FeSb (Cmcm); PBE; electronic DOS in a window of about ±0.4 eV centered on the Fermi energy: 0.825 states/eV per atom; largest local magnetic moment (spin contribution): 1.546 Bohr magnetons
Sr<sub>2</sub>MnO<sub>3</sub>Cl (P4/nmm), non-spin-polarized; PBEsol; electronic DOS in a window of about ±0.4 eV centered on the Fermi energy: 0.676 states/eV per atom; energy relative to the FM-initialized state: 1087 meV per Mn atom
TaCr2 (P63/mmc), at 20 GPa; r2SCAN; electronic DOS in a window of about ±0.4 eV centered on the Fermi energy: 0.811 states/eV per atom
Ni8GeSi7 (Cm), +1.6% biaxial strain in the (001) plane, other dimensions held; BLYP; electronic DOS in a window of about ±0.4 eV centered on the Fermi energy: 0.309 states/eV per atom